Computed values

formula & symmetry & theory & shear modulus μ [GPa] & modulus of elasticity in tension [GPa] \\
\hline
HgBeF$_4$ & P2$_1$/c, #14 & DFT-r2SCAN & 22 & 61 \\
AgBa3N & No. 221 & DFT-PBEsol & 15 & 40 \\
BaSc$_8$Sn$_2$Te$_8$ & P2/m, #10 & DFT-r2SCAN & 28 & 69 \\
BaAc4NiS4 & Cmcm & DFT-PBEsol & 30 & 78 \\
Ga$_2$GeSiTe$_2$ & R3m, #160 & r²SCAN+rVV10 & 24 & 58 \\
AgSbO$_3$ & Pn$\bar{3}$, #201 & DFT-r2SCAN & 37 & 98 \\
CsK$_2$In$_2$AlSe$_6$ & I4cm, #108 & r²SCAN+rVV10 & 15 & 39 \\
Ba2PtGeBN & Imm2 & r²SCAN+rVV10 & 19 & 51 \\
PbCu6MnW8O32 & P1 & r²SCAN+U & 49 & 129 \\
Zr2GeSiSe2 & P-4m2 & DFT-r2SCAN & 72 & 175 \\
CsIr2Al9 & P6/mmm & DFT-r2SCAN & 48 & 121 \\
Co$_3$Ni & Pmma, #51 & DFT-r2SCAN & 99 & 260 \\
SrTa$_2$As$_2$O$_9$ & R$\bar{3}$m, #166 & DFT-r2SCAN & 33 & 79 \\
SrS2 & Pa-3 & r²SCAN+rVV10 & 10 & 28 \\
BeGeAs2 & P41212 & DFT-r2SCAN & 42 & 104 \\
Ta$_3$Nb$_4$C$_7$ & P6$_3$/m, #176 & DFT-r2SCAN & 218 & 533 \\